With r2SCAN+rVV10, we obtain for Zr(NEtMe)4 adsorbed on Si0.5Ge0.5(100), with OH on each dimer's Si and H on its Ge, on alternate sides of the row (adsorbed as the whole molecule, 0.41 per square nanometre) (remark: not checked against measurements; one random arrangement of the alloy; at best metastable, as a reacted form is lower in r2SCAN+rVV10) a binding energy to the surface (negative if bound) of -1.09 eV.

Calculations on Al(C2H5)3 adsorbed on Al/Ni-terminated NiAl(110) precovered with 1.2 iPr-dad per nm² (1.64 nm² cell, iPr-dad: 1,4-diisopropyl-1,4-diazabutadiene) with optB88-vdW//rev-vdW-DF2 (remark: the same calculation in rev-vdW-DF2 missed its lab check on clean surfaces) yield a ΔE_ads (negative for stable adsorption) of -1.34 eV.

Calculations on acetylacetone (enol) adsorbed on Ge(111), with one Cl on each top Ge atom (adsorbed as the whole molecule, 0.80 per square nanometre) with RPBE-D3//r2SCAN+rVV10 (remark: not checked against measurements) yield a binding energy to the surface (negative if bound) of -0.36 eV.

Calculations on CF2/α-cristobalite SiO2(101) with 4.9 NH2 nm⁻² (adsorbed as the whole molecule, 0.61 per square nanometre) with ωB97M-V//r2SCAN+rVV10 (remark: not checked against measurements; the surface is metastable, as it has a lower form; at best metastable, as a reacted form is lower in r2SCAN+rVV10) yield a binding energy to the surface (negative if bound) of -0.36 eV.

Calculations on CO on H-covered Co(0001) (θ_H = 1 ML, fcc hollows) (adsorbed as the whole molecule, 1.19 per square nanometre) with RPBE (remark: not checked against measurements) yield a binding energy to the surface (negative if bound) of -0.33 eV.

Calculations on adsorbed atomic I on Si-terminated CoSi2(111) precovered with PF3 at 1.8 × 10¹⁴ cm⁻² (supercell area of 1.12 nm²) with optB88-vdW//rev-vdW-DF2 (remark: the same calculation in rev-vdW-DF2 missed its lab check on clean surfaces) yield a ΔE_ads (negative for stable adsorption) of -2.38 eV and a change in adsorption energy relative to the clean surface (positive = weaker binding) of 0.08 eV.

With rev-vdW-DF2, we obtain for SiH2I2 on CH3O-covered, Si-terminated NbSi2(10-12) (CH3O coverage 7.8 nm⁻²) (supercell area of 1.53 nm²) (remark: this method missed its lab check on clean surfaces; the surface itself rearranges; it may split as it lands) a ΔE_ads (negative for stable adsorption) of -0.37 eV.

With rev-vdW-DF2//r2SCAN+rVV10, we obtain for Zr(NEtMe)4 adsorbed on GaN(0001), with NH2 on three in four of the top Ga atoms and NH3 on the rest (adsorbed as the whole molecule, 0.95 per square nanometre) (remark: not checked against measurements; the slab has an unscreened polarization field) a binding energy to the surface (negative if bound) of -0.81 eV.

With RPBE-D3//r2SCAN+rVV10, we obtain for OH adsorbed on amorphous Ta2O5 with 4.7 OH per nm² (adsorbed as the whole molecule, 0.79 per square nanometre) (remark: not checked against measurements; one small patch, and a learned potential made the glass; the surface is metastable, as it has a lower form; at best metastable, as a reacted form is lower in r2SCAN+rVV10) a binding energy to the surface (negative if bound) of -1.31 eV.

With rev-vdW-DF2, we obtain for HCOOH adsorbed on CH2CHCH2-precovered Mo(110) with 2.7 CH2CHCH2 per nm² (supercell area of 1.12 nm²) (remark: this method missed its lab check on clean surfaces) a ΔE_ads (negative for stable adsorption) of -1.51 eV and a change in adsorption energy relative to the clean surface (positive = weaker binding) of 0.18 eV.

Calculations on SiH4 adsorbed on Si-terminated Mo3Si(110) precovered with 5.9 I per nm² (1.35 nm² cell) with optB88-vdW//rev-vdW-DF2 (remark: the same calculation in rev-vdW-DF2 missed its lab check on clean surfaces) yield a ΔE_ads (negative for stable adsorption) of -0.22 eV.

With RPBE-D3//r2SCAN+rVV10, we obtain for ClF3 adsorbed on Cl-terminated Si(111), with one Cl on each top Si atom (adsorbed as the whole molecule, 0.87 per square nanometre) (remark: not checked against measurements; at best metastable, as a reacted form is lower in r2SCAN+rVV10) a binding energy to the surface (negative if bound) of -0.14 eV.

With HSE06-D3//r2SCAN+rVV10, we obtain for WF6 on pristine rutile-type GeO2(110) (adsorbed as the whole molecule, 0.93 per square nanometre) (remark: not checked against measurements; partly dissociated, with a bond stretched by over 18%; depends on the slab's thickness) a binding energy to the surface (negative if bound) of -0.87 eV.

With r2SCAN+rVV10//rev-vdW-DF2, we obtain for SiH3Cl on the Si-terminated (10-12) surface of TaSi2 precovered with 7.9 Br/nm² (supercell area of 1.53 nm²) (remark: the same calculation in rev-vdW-DF2 missed its lab check on clean surfaces; the surface itself rearranges; an adsorbed state may be short-lived; the layer has a lower arrangement that the search missed; may include a further rebuilding of the surface) a ΔE_ads (negative for stable adsorption) of -0.27 eV.

Calculations on hexafluoroacetylacetone (enol) adsorbed on hydroxylated rutile SnO2(110), with 4.7 terminal OH and 4.7 bridging OH per nm² (adsorbed as the whole molecule, 0.78 per square nanometre) with RPBE-D3//r2SCAN+rVV10 (remark: not checked against measurements; depends on the slab's thickness) yield a binding energy to the surface (negative if bound) of -0.53 eV.

With ωB97M-V//r2SCAN+rVV10, we obtain for Sn(NMe2)4 adsorbed on a free monolayer of WS2 (coverage 0.72 per nm², intact) (remark: not checked against measurements) a binding energy to the surface (negative if bound) of -0.92 eV.